{"formula": "orthorhombic AuZn5", "sg": "Cmmm", "xc": "DFT-r2SCAN", "volume [Å³ per atom]": 14.6}
{"formula": "tetragonal CuMo8", "sg": "I4/mmm", "case": "on the lattice of TiMo8", "xc": "DFT (LDA)", "density of states within about 0.2 eV of the Fermi level [states/eV per atom]": 0.810}